compound & symmetry & method & result \\
\hline
K3NaPt2As4 & P-1 & HSE06 & computed least direct gap 1.45 eV \\
tetragonal LuBiGeWO8 & I-4 & HSE06 & volume 12 Å³ per atom \\
trigonal Cu3InI6 & P-31m & r2SCAN+rVV10 & density 5.55 g/cm³; energy above competing phases 45 meV/atom; cohesive energy 2.69 eV/atom \\
Nb4NiSi & P4/mcc & PBE & formation energy -0.4 eV per atom \\